Calculated properties

formula  symmetry  system  experiment  method  remark  formation energy from the elements [eV per atom]
monoclinic Fe₄Co  C2/m  -  -  PBEsol  doubtful  0.09
orthorhombic Cu₄Mn₂SnPtS₈  Amm2  -  -  MACE-MPA-0 (machine-learned potential)  -  -0.36
cubic MoSi  P2₁3  -  -  PBE  -  -0.36
CoNiGeSi  Pmc21  -  -  r²SCAN  -  -0.29
rhombohedral CoAg  R3̄m  -  -  r²SCAN  doubtful: it includes the strain energy of another functional's geometry  0.41
rock-salt LaP  Fm3̄m  -  formation enthalpy -72.2 kcal/mol (NaCl type)  PBE  -  -1.60
Zr2Nb3SiCN3  Cm  -  -  MACE-MPA-0 (machine-learned potential)  doubtful: it relaxed to a cell whose proportions differ from the given one's by over 8%  -0.85
Hf3Zr3Si2O16  F222  -  -  r²SCAN  -  -3.62
orthorhombic Lu₃TaO₇  C222₁  -  -  PBE  doubtful: it includes the strain energy of another functional's geometry  -3.31
orthorhombic LaCo₃Ni₂  Cmmm  -  -  PBEsol  -  -0.08
tetragonal Na₂Mn₂AsSb  P4mm  -  -  PBEsol  not the ground state  -0.16
trigonal CsRbHfF₆  P3m1  -  -  PBE  -  -3.47
monoclinic In₂AlGaP₄  Cm  -  -  PBEsol  -  -0.32
tetragonal YAl₃N₄  I4/mmm  -  -  revPBE  doubtful: it includes the strain energy of another functional's geometry  -0.88
TiO₂(B)  C2/m  -  TiO2 (phase not stated): formation enthalpy -944.7 kJ/mol, or -3.264 eV/atom (298 K)  vdW-DF-cx  -  -3.29
rhombohedral MoIr  R3̄m  -  -  MACE-MPA-0 (machine-learned potential)  -  -0.10
trigonal K₉Te₃H₂F  P3̄m1  -  -  PET-MAD-S 1.6 (machine-learned potential)  -  -1.24
orthorhombic TaNbV₄N₆  Amm2  -  -  PBEsol  -  -1.28
beta-HgS  F4̄3m  -  formation enthalpy -53.6 kJ/mol (black, cubic)  PBEsol  doubtful  -0.18
Mg5ZnO6  P31m  -  -  optB88-vdW  -  -2.85
trigonal TeSe₃  P3₁21  -  -  PBE+D3(BJ)  -  0.01
RbKBa5Sr  Amm2  -  -  r²SCAN  -  0.12
orthorhombic Al₂In₂Sb₃As  Cmm2  -  -  r²SCAN  doubtful: it includes the strain energy of another functional's geometry  -0.30
tetragonal Sr₂TiSnO₆  I4/m  -  -  SevenNet-l3i5 (machine-learned potential)  -  -2.68
rhombohedral InGaSSe  R3m  2D sheet, 1 layer  -  r2SCAN+D3(BJ)  doubtful: it includes the strain energy of another functional's geometry  -0.65
rhombohedral Pt₃SeS₅  R3  -  -  PBE+D3(BJ)  -  -0.44
Fe5Ni  Cmmm  -  -  AM05  doubtful: it includes the strain energy of another functional's geometry  0.01
orthorhombic HfZrO₄  Pmmn  -  -  PBEsol  -  -3.59
orthorhombic LaTh₂Ir₃Cd₃  Amm2  -  -  TPSS  doubtful: it includes the strain energy of another functional's geometry  -0.55
Hf2NbTi2C5  Imm2  -  -  SCAN  doubtful: it includes the strain energy of another functional's geometry  -0.97
monoclinic SnSi₂Ge₃  Cm  -  -  PET-OMat-S (machine-learned potential)  -  0.06
monoclinic MoReS₂Te₂  Cm  -  -  PBE  doubtful: it includes the strain energy of another functional's geometry  -0.27